We ran r²SCAN on Co4CuC4 [P-3m1] and found that its formation energy is 0.50 eV per atom.
We ran r²SCAN on Ba3Sc2Cr2P2O5 [I4/mmm] and found that its magnetic moment is 0.00 μB per atom.
We ran r²SCAN on Ti5FeSb3(21-30) [P6_3/mcm] (remark: perhaps lowered by a distortion) and found that its surface energy is 1.25 J/m².
We ran r2SCAN+rVV10 on AgSiTe2 [P2_1/c] and found that its volume is 30.8 Å³ per atom.